Formula & Space group & System & Method & Remark & Result \\
\hline
ordered Hf$_{0.5}$Zr$_{0.5}$O$_{2}$ & #7 & Al on the Zr site adjacent to N on the O site, polar orthorhombic phase, Hf and Zr in alternate (001) planes, charge +3, at a 3-fold site of O, C1 symmetry, local vibrational mode: the 2nd highest of 2, an asymmetric O-N-O stretch & PBEsol at r²SCAN's lattice & its lab check passed, but had no case like this & harmonic wavenumber 945 cm-1 \\
ZnO(10-10) (wurtzite, clean surface) & - & O atom (bonded to H and C, and to Zn of the surface; donating an H bond to O) of intact adsorbed MeOH, θ = 0.75 nm⁻² & HSE06 ΔSCF on r²SCAN+rVV10 geometries & not checked against measurements & core-level O 1s binding-energy shift (relative to O bonded to H and C in gaseous MeOH) -1.02 eV \\
interstitial O near the interface of Al2O3 on cation-terminated In0.5Ga0.5As(001) & - & 6.0 Å into the In0.5Ga0.5As from interface 2, the lower cation-terminated (001) face of In0.5Ga0.5As against Al2O3, bonded to 1 As + 1 Ga + 1 In at charge +2, bonded to 2 Ga + 2 In at charge -2 & HSE06 & one site in one model; one charge is only metastable; its depth differs with its charge; this method missed its lab check & transition level above valence band of amorphous Al2O3 (0/-2) 2.98 eV; transition level below conduction band of amorphous Al2O3 (0/-2) 2.46 eV \\
a-InGaZnO (In:Ga:Zn = 2:1:2) & - & O atom (of a hydroxyl; neighbours Ga at 1.96 Å (which has 5 O), In at 2.26 Å (6 O), In at 2.26 Å (6 O); H at 1.004 Å; 1.0 Å from the defect) at interstitial H (charge +1; as a hydroxyl; nearest metals Ga at 2.5 Å, Ga at 2.5 Å, Zn at 2.6 Å, In at 2.7 Å and In at 2.7 Å) & LAK on r²SCAN geometries & such values missed their lab check; a learned potential made the glass; includes a lasting rearrangement of the glass & quadrupole coupling C_Q of ¹⁷O -3.96 MHz; field-gradient asymmetry η 0.47 \\
amorphous In-Ga-Zn oxide (In:Ga:Zn = 3:2:1) & - & O atom (bonded to 3 In and 1 Zn; 2.85 Å from the defect) at an O vacancy holding one H (charge +1; as H on metal; the missing O was bonded to 2 In, 1 Ga and 1 Zn; nearest metals In at 2.0 Å, In at 2.1 Å, Ga at 2.7 Å, Zn at 2.9 Å and Zn at 3.0 Å) & r²SCAN & not checked against measurements; a learned potential made the glass; without the cell's charged background, about 0.2 eV higher per unit of positive charge; with the core hole its sign may differ & initial-state O 1s binding-energy shift (relative to its element's mean in the defect-free film) -0.54 eV; initial-state O 1s binding-energy shift (relative to the same atom without the defect) -0.09 eV \\
dissociation of adsorbed cyclo[CH(SiH$_{3}$)CHCHCHCH] into cyclo[CH(SiH$_{2}$)CHCHCHCH]* and H* on Si/Ti-terminated Ti$_{5}$Si$_{3}$(0001) & - & - & rev-vdW-DF2 & not checked against measurements; the program warned about an electronic state & reaction energy (each species adsorbed separately) -1.32 eV \\
non-crystalline Ga-Zn oxide of metal composition Ga:Zn = 5:1 & - & Ga atom (bonded to 4 O; 3.71 Å from the defect) at an O vacancy holding one H (charge +1; as H on metal; the missing O was bonded to 3 Ga; nearest metals Ga at 1.8 Å, Ga at 2.1 Å, Ga at 2.9 Å, Ga at 3.1 Å and Ga at 3.7 Å) & HSE06 on r²SCAN geometries & such values missed their lab check; a learned potential made the glass; includes a lasting rearrangement of the glass & quadrupole coupling C_Q of ⁷¹Ga -9.3 MHz \\
monoclinic HfO2 & P21/c & Mg on Hf's site next to Nb on Hf's site, in its lowest form at each charge & DD-r²SCAN & the supercell may bias an open shell's anisotropy; not checked against measurements & lowest principal value of the elastic dipole (positive if it expands the crystal) (charge -2, Fermi level at the valence band top) -5.1 eV; middle principal value of the elastic dipole (positive if it expands the crystal) (charge -2, Fermi level at the valence band top) -0.2 eV; highest principal value of the elastic dipole (positive if it expands the crystal) (charge -2, Fermi level at the valence band top) 6.3 eV \\
Si₂Ge-back-bonded Ge dangling bond near the interface of SiO$_{2}$ with strain-free Si$_{0.5}$Ge$_{0.5}$(001) & - & 0.5 Å into the Si0.5Ge0.5 from interface 2, total charge 0, reaction: Ge-H + NH3 → Ge-NH2 + H2 & HISS & one path at one site in one model; the bonds that change differ from those named; an end point may not be fully relaxed; not checked against measurements & forward barrier 1.63 eV; reverse barrier 0.36 eV; reaction energy (final less initial state) 1.28 eV \\
non-crystalline In-Zn oxide of metal composition In:Zn = 1:2 & - & O atom (neighbours Zn at 1.90 Å (which has 4 O), Zn at 1.91 Å (4 O), Zn at 1.92 Å (4 O); 2.16 Å from the defect) at an O vacancy (charge 0; the missing O was bonded to 2 In and 2 Zn; nearest metals Zn at 2.1 Å, Zn at 2.2 Å, In at 2.3 Å, In at 2.6 Å and Zn at 3.3 Å) & r²SCAN ΔSCF & not checked against measurements; a learned potential made the glass & core-level O 1s binding-energy shift (relative to its element's mean in the defect-free film) -0.53 eV \\
Rh(CH$_{2}$CHCH$_{2}$)$_{3}$* + O* → Rh(CH$_{2}$CHCH$_{2}$)$_{2}$(CH$_{2}$CHCH)* + OH* on Rh(211) (7.9 O/nm² precoverage) & - & surface cell area 1.78 nm² & optB88-vdW//rev-vdW-DF2 & the same calculation in rev-vdW-DF2 missed its lab check on clean surfaces' barriers; the barrier may be far too high, as the path may not begin at the reactant's lowest pose; the layer rearranges into a higher form than its reference, and a lower one may exist; it binds differently on the clean surface; the clean surface's cell may differ in width & energy of the transition state less that on the clean surface, both relative to the gas 3.29 eV \\
phosphosilicate glass with one P to eight Si (modelled as Si32P4O74) & - & reaction P=O + H2 → P(H)-OH of one molecule with one P=O bond, lowest found in a search over such bonds & r²SCAN on r²SCAN+rVV10 geometries & the same calculation in r2SCAN+rVV10 missed its lab check on reaction energies; the glass is a bond-switching model & reaction energy (from the free gas and the empty glass, negative if favourable) 0.64 eV \\